cleavage of the SiH-Si back bond (the Si-Si bond) by aqueous OH⁻ and N(CH3)4⁺ at a corner of a ten-atom Si cluster capped with H, representing a Si(111) face (associative route in 1 M pre-associated etchant with 3 extra explicit solvent waters) was studied in ωB97M-V/C-PCM//B3LYP-D4 (remark: this method missed its lab check; no saddle was found, so a constrained structure stands in for it), where its Gibbs free energy ΔG at 25 °C of the second transition state, in which the Si–Si bond breaks, referenced to infinitely separated reactants equals 26.4 kJ mol⁻¹.

the aqueous cleavage of the Zn-O bond of Zn(OH)(H2O)2-OZn(OH)(H2O)2 (a cluster model of an oxide of In, Ga, Zn or Sn, such as IGZO or ITO) by NH2OH (by its O) (3 further explicit waters, etchant at 1 mol/L, a path on which the metal first binds the new group) was studied in ωB97M-V/C-PCM//B3LYP-D4 (remark: this method missed its lab check; includes the metal's uptake of water; the metal may hold too few waters; forms with a further bridge, which can be much lower, were left out), where its Gibbs free energy change ΔG on going from the separated reactants to the second TS (Zn–O scission) at 25 °C equals 15.2 kJ mol⁻¹ and its Gibbs energy ΔG of the post-reactive complex relative to the reactants at infinite separation (25 °C) equals 3.7 kJ mol⁻¹.

Within LC-ωPBE-D3(BJ)/SMD//B3LYP-D4, H3PO4-induced Zr–O bond scission in Zr(OSiH3)2(OH)-OSiH3 (a cluster representing zirconium silicate) in water (plus 3 explicit H2O, etchant conc. 1 M, route beginning with attachment of the incoming group to the metal) (remark: this method missed its lab check; in ωB97M-V/SMD it lies below a neighboring minimum, so is no barrier from that side; includes the metal's uptake of water; the metal may hold too few waters; forms with a further bridge, which can be much lower, were left out) is found to have a Gibbs free energy change from the isolated reactants to the second transition state (hydrogen transfer) at 25 °C of -50.9 kJ mol⁻¹.

the aqueous cleavage of the Ge-O bond of Ge(SiH3)3-OH (a cluster model of SiGe) by HF with H3O⁺ (3 further explicit waters, etchant at 1 mol/L, its parts already together, associative path) was studied in ωB97M-V/C-PCM//B3LYP-D4 (remark: this method missed its lab check; in ωB97M-V/SMD it lies below a neighboring minimum, so is no barrier from that side), where its Gibbs free energy change from the isolated reactants to the second transition state (hydrogen transfer) at 25 °C equals 3.0 kJ mol⁻¹.

the oxidation of the Si–Ge bond in the SiGe cluster model SiH(OH)2-GeH3 by H2SO5 in aqueous solution (extra explicit H2O: 3, etchant: 1 M and preassociated, oxidation: multistep) was studied in PBE0-D3(BJ)/SMD//B3LYP-D4 (remark: this method missed its lab check; in ωB97M-V/SMD it lies below a neighboring minimum, so is no barrier from that side), where its Gibbs free energy change from the isolated reactants to the second transition state (hydrogen transfer) at 25 °C equals 38.2 kJ mol⁻¹.

Within r2SCAN-D4/SMD//B3LYP-D4, the hydrolysis of the Ge-Ge bond in GeH2(GeH3)-GeH3 (a cluster model of germanium) in aqueous solution (neat H₂O, direct path not via an adduct, 4 added explicit H₂O) (remark: this method missed its lab check; in ωB97M-V/SMD it lies below a neighboring minimum, so is no barrier from that side) is found to have a Gibbs free energy change from the isolated reactants to the second transition state (hydrogen transfer) at 25 °C of 145.0 kJ mol⁻¹.

water-induced Ge–N bond breaking at an oxidized germanium nitride surface under aqueous conditions (cluster model: GeF3-NHGe(OH)3) (3 additional explicit water molecules, pure water, associative mechanism) was studied in ωB97M-V/SMD//B3LYP-D4 (remark: this method missed its lab check; in ωB97M-V/SMD it lies below a neighboring minimum, so is no barrier from that side), where its Gibbs free energy change from the isolated reactants to the second transition state (hydrogen transfer) at 25 °C equals -22.7 kJ mol⁻¹.

Within DLPNO-CCSD(T)/CBS//B3LYP-D4 plus ωB97M-V/SMD solvation, the hydrolytic cleavage of the Si-O bond in aqueous Si(CH3)2F-OSiH3 (a cluster representing a low-k OSG dielectric) (3 additional explicit water molecules, pure water, associative mechanism) (remark: this method missed its lab check; in ωB97M-V/SMD it lies below a neighboring minimum, so is no barrier from that side) is found to have a Gibbs free energy change from the isolated reactants to the second transition state (hydrogen transfer) at 25 °C of 101.5 kJ mol⁻¹ and a ΔG‡ for Si-O cleavage with H transfer via TS3 measured from the separated reactants at 25 °C of 99.8 kJ mol⁻¹.

Within PBE0-D3(BJ)/SMD//B3LYP-D4, the aqueous cleavage of the Ti-N bond of Ti(NH2)3-NHTi(NH2)3 (a cluster model of a nitrogen-rich nitride of Ti) by HO2⁻ (keeping its O-O bond) (plus 3 explicit H2O, etchant conc. 1 M, route beginning with attachment of the incoming group to the metal) (remark: this method missed its lab check; in ωB97M-V/SMD it lies below a neighboring minimum, so is no barrier from that side; includes the metal's uptake of water; the metal may hold too few waters; forms with a further bridge, which can be much lower, were left out) is found to have a Gibbs free energy change from the isolated reactants to the second transition state (hydrogen transfer) at 25 °C of -288.1 kJ mol⁻¹.

SiF3–OSi(OH)3 + H3O⁺(aq) (Si–O acid hydrolysis, SiO2 cluster model) (associative attack at 1 molar etchant, with 4 more water molecules included explicitly) was studied in ωB97M-V/C-PCM//B3LYP-D4 (remark: this method missed its lab check; in ωB97M-V/SMD it lies below a neighboring minimum, so is no barrier from that side; probably too high, as the hydronium must stay beside the bond), where its Gibbs free energy change from the isolated reactants to the second transition state (hydrogen transfer) at 25 °C equals 52.0 kJ mol⁻¹.

Si-N bond scission by aqueous H3PO4 in Si(NH2)(OH)2-NH2 (a model cluster for Si3N4) (associative attack at 1 molar etchant, with 3 more water molecules included explicitly) was studied in LC-ωPBE-D3(BJ)/SMD//B3LYP-D4 (remark: this method missed its lab check; in ωB97M-V/SMD it lies below a neighboring minimum, so is no barrier from that side), where its Gibbs free energy change from the isolated reactants to the second transition state (hydrogen transfer) at 25 °C equals -30.1 kJ mol⁻¹.

Within ωB97M-V/C-PCM//B3LYP-D4, the cleavage of the In–P bond by aqueous OH⁻ in the InCl2(H2O)-PH2 cluster model of InP (hydrolytic pathway, 1 M etchant, 3 added explicit waters) (remark: this method missed its lab check; in ωB97M-V/SMD it lies below a neighboring minimum, so is no barrier from that side; includes the metal's uptake of water; the metal may hold too few waters) is found to have a Gibbs free energy change ΔG on going from the separated reactants to the second TS (In–P scission) at 25 °C of -40.8 kJ mol⁻¹.

Si-O bond cleavage in SiF3-OH by H2PO4⁻ in aqueous solution (associative attack at 1 molar etchant, with 3 more water molecules included explicitly) was studied in ωB97M-V/C-PCM//B3LYP-D4 (remark: this method missed its lab check; in ωB97M-V/SMD it lies below a neighboring minimum, so is no barrier from that side), where its Gibbs free energy change from the isolated reactants to the second transition state (hydrogen transfer) at 25 °C equals 2.5 kJ mol⁻¹.

Within r2SCAN-D4/SMD//B3LYP-D4, the wet-etch step in which aqueous HF2⁻ cleaves SiH3-Br at the Si-Br bond (associative attack at 1 molar etchant, with 3 more water molecules included explicitly) (remark: this method missed its lab check; no saddle was found, so a constrained structure stands in for it) is found to have a Gibbs free energy change ΔG on going from the separated reactants to the second TS (Si–Br scission) at 25 °C of -24.1 kJ mol⁻¹.

H3PO4-promoted hydrolysis of the boron–nitrogen bond of B(NH2)(OH)-NHB(NH2)2, a cluster model of BN, in water (associative attack at 1 molar etchant, with 3 more water molecules included explicitly) was studied in LC-ωPBE-D3(BJ)/SMD//B3LYP-D4 (remark: this method missed its lab check; in ωB97M-V/SMD it lies below a neighboring minimum, so is no barrier from that side), where its Gibbs free energy change from the isolated reactants to the second transition state (hydrogen transfer) at 25 °C equals -15.1 kJ mol⁻¹.

Within PBE0-D3(BJ)/SMD//B3LYP-D4, the wet-etch step in which aqueous HF cleaves the Si-H bond on silicon (modeled as the cluster SiH(SiH3)2-H) (associative attack at 1 molar etchant, with 2 more water molecules included explicitly) (remark: this method missed its lab check; in ωB97M-V/SMD it lies below a neighboring minimum, so is no barrier from that side) is found to have a ΔG‡ of TS2 (Si–H scission with H transfer, 25 °C) measured from the separated reactants of 109.0 kJ mol⁻¹.

Within LC-ωPBE-D3(BJ)/SMD//B3LYP-D4, borosilicate glass B-O scission by OH⁻ (aqueous, cluster model B(OH)2-OSi(OH)3) (associative attack at 1 molar etchant, with 2 more water molecules included explicitly) (remark: this method missed its lab check; in ωB97M-V/SMD it lies below a neighboring minimum, so is no barrier from that side) is found to have a ΔG(TS2, 2 H transfers) vs. separated reactants at 25 °C of 0.8 kJ mol⁻¹.

the aqueous cleavage of the In-O bond of In(OH)2(H2O)-OSn(OH)3 (a cluster model of an oxide of In, Ga, Zn or Sn, such as IGZO or ITO) by oxalic acid (plus 3 explicit H2O, etchant conc. 1 M, route beginning with attachment of the incoming group to the metal) was studied in PBE0-D3(BJ)/SMD//B3LYP-D4 (remark: this method missed its lab check; no saddle was found, so a constrained structure stands in for it; includes the metal's uptake of water; the metal may hold too few waters; forms with a further bridge, which can be much lower, were left out), where its Gibbs free energy of TS2 (In–O bond formation) relative to the separated reactants at 25 °C equals -78.1 kJ mol⁻¹.

Within LC-ωPBE-D3(BJ)/SMD//B3LYP-D4, aqueous-phase Si–Cl cleavage through HF attack on a SiH(SiH3)2–Cl cluster representing silicon after halogen etching (associative attack at 1 molar etchant, with 3 more water molecules included explicitly) (remark: this method missed its lab check; in ωB97M-V/SMD it lies below a neighboring minimum, so is no barrier from that side) is found to have a Gibbs free energy change from the isolated reactants to the second transition state (hydrogen transfer) at 25 °C of 4.5 kJ mol⁻¹.

the acetic acid-aided breaking of the Si-N bond in Si(NHSiH3)2(OH)-NHSiH3, a cluster representing silicon nitride, by water in aqueous solution (associative attack at 1 molar etchant, with 3 more water molecules included explicitly) was studied in ωB97M-V/C-PCM//B3LYP-D4 (remark: this method missed its lab check; in ωB97M-V/SMD it lies below a neighboring minimum, so is no barrier from that side), where its Gibbs free energy change ΔG on going from the separated reactants to the second TS (Si–N scission) at 25 °C equals 29.9 kJ mol⁻¹.

Within r2SCAN-D4/SMD//B3LYP-D4, the cleavage of the Si–Si bond in the Si cluster model SiH2(SiH3)-SiH3 by aqueous F⁻ (associative attack at 1 molar etchant, with 2 more water molecules included explicitly) (remark: this method missed its lab check; no saddle was found, so a constrained structure stands in for it) is found to have a Gibbs free energy ΔG at 25 °C of the second transition state, in which the Si–Si bond breaks, referenced to infinitely separated reactants of 90.2 kJ mol⁻¹.

Within LC-ωPBE-D3(BJ)/SMD//B3LYP-D4, the aqueous cleavage of the Si-Br bond of Si(SiH3)3-Br (a cluster model of silicon after a halogen's etch) by HF (3 further explicit waters, etchant at 1 mol/L, associative path) (remark: this method missed its lab check; no saddle was found, so a constrained structure stands in for it) is found to have a Gibbs free energy change ΔG on going from the separated reactants to the second TS (Si–Br scission) at 25 °C of 4.6 kJ mol⁻¹.

the aqueous cleavage of the Si-Si bond of Si(SiH3)(SnH3)(OH)-SiH3 (a cluster model of SiGeSn) by HF2⁻ (3 further explicit waters, etchant at 1 mol/L, associative path) was studied in ωB97M-V/SMD//B3LYP-D4 (remark: this method missed its lab check; no saddle was found, so a constrained structure stands in for it), where its Gibbs free energy ΔG at 25 °C of the second transition state, in which the Si–Si bond breaks, referenced to infinitely separated reactants equals 68.3 kJ mol⁻¹.

cleavage of the Si-Si linkage in the Si cluster model SiH3-SiH3 by aqueous F⁻ (no additional explicit waters, 1 M etchant, associative pathway) was studied in ωB97M-V/C-PCM//B3LYP-D4 (remark: this method missed its lab check; no saddle was found, so a constrained structure stands in for it; in ωB97M-V/SMD it lies below a neighboring minimum, so is no barrier from that side; with so few waters the separated reactants lie too high, so the etchant seems too reactive), where its Gibbs free energy ΔG at 25 °C of the second transition state, in which the Si–Si bond breaks, referenced to infinitely separated reactants equals 4.6 kJ mol⁻¹.